## Li on Zr's site in amorphous Ru50Zr50, mean over sites
RPBE on r²SCAN geometries results
remark: not checked against measurements; a learned potential made the glass; some hops end in hardly any well; only 1 site gave a value; sites were chosen for an easy hop of the host's atom
barrier to jump into a neighbouring Zr vacancy: 0.17 eV